Calculated properties

[PET-OMAD, anharmonic (SCPH), on a structure that the potential relaxed and DFT didn't] Sr16PdSn7O32 [P2/m], temperature: 300: lowest static frequency in the superlattice at 300 K by SCPH in a learned potential = 9 cm⁻¹, static frequency of the softest mode that doubles the cell at 300 K by SCPH in a learned potential = 45 cm⁻¹, anharmonicity σ, with zero-point motion, at 300 K by SCPH in a learned potential = 0.23, vibrational free energy at 300 K by SCPH in a learned potential = 13.3 meV per atom, anharmonicity σ, without zero-point motion, at 300 K by SCPH in a learned potential = 0.23